Simulation summary

With r²SCAN, we obtain for S_Zn in zinc-blende ZnS [F4̄3m, #216] (charge +1, Cs but nearly C2v symmetry, local vibrational mode: the highest of 3) a harmonic isotope shift for ³²S → ³⁴S at the S atom of the defect of -5.2 1/cm.

Calculations on Tc_Sn in rutile tin(IV) oxide (charge +2, spin 1/2, about D2h symmetry, nucleus: O with 1 Tc at 1.89 Å and 2 Sn at 2.21 Å, 1.89 Å from the atom with the most spin, mean of 2 alike) with HSE06 yield a ¹⁷O principal hyperfine coupling constant (smallest in magnitude) of 0.16 MHz, an oxygen-17 hyperfine interaction tensor eigenvalue with the middle absolute value of -1.07 MHz, an oxygen-17 hyperfine interaction tensor eigenvalue farthest from zero of 7.15 MHz and an A_iso^core(¹⁷O) of -3.90 MHz.

Calculations on an N vacancy with added O near the Al₂O₃/GaN(0001) interface (4.1 Å into the GaN from interface 1, the Ga face, (0001), of GaN against Al2O3) with HISS (remark: one site in one model; not checked against measurements) yield an E_pass (vs. O₂ molecules, E_F at GaN midgap, exothermic if negative) of -5.63 eV and a passivation reaction energy (negative if exothermic) from H2O, releasing H2 (Fermi level at mid-gap of GaN) of -2.87 eV.

Calculations on the gas-phase formation of MoH(CH₂CHCH₂)₃ and CH₂CHCH₂SiH₂SiH₃ from Mo(CH₂CHCH₂)₄ and Si₂H₆ via ligand exchange with PBE0-D3(BJ)//ωB97X-D3(BJ) (remark: not checked against measurements; part of the path wasn't followed, so the barrier may be higher) yield a ΔH‡ (298 K, singlet path, vs. separated reactants) of 111.0 kJ/mol.

With r2SCAN-D4//ωB97X-D3(BJ), we obtain for the gas-phase dissociative electron attachment e⁻ + MnCp(CO)2(CNMe) → MnCp(CO)(CNMe)⁻ + CO (CNMe: methyl isocyanide) (remark: not checked against measurements; the double hybrid and the other functionals disagree) a thermodynamic threshold energy at 0 K of 1.04 eV.

Calculations on dissolved Zr in NbC (columbium carbide) [Fm3̄m, #225] (rich limits set by the pure elements or spontaneous vacancies, ignoring other compounds) with r²SCAN (remark: this method missed its lab check; this route is in doubt) yield a Q (V_Nb mechanism, equilibrium, Nb-rich, from the most stable site) of 8.10 eV and a C-rich equilibrium activation enthalpy of diffusion via V_Nb, with its most stable site as the zero of energy of 8.04 eV.

Calculations on a nearest-neighbor V_O–Sc_Zr pair in m-zirconium(IV) oxide (charge -1, on the O site with 4 Zr at 2.15 to 2.27 Å, atom: Zr with 6 O at 2.07 to 2.23 Å, 2.2 Å from the defect) with HSE06 ΔSCF on r2SCAN geometries (remark: such values missed their lab check, which had only other elements) yield a Zr 3d core-electron binding energy shift (ΔCEBE) relative to the pristine lattice of -1.33 eV.

With PBEsol at r2SCAN's lattice, we obtain for a nearest-neighbor C_O–C_O pair in polar orthorhombic hafnium(IV) oxide [Pca2₁, #29] (charge +2, at a 4-fold site of O, C1 symmetry) a bond length r(C–C) in the defect center of 1.267 Å.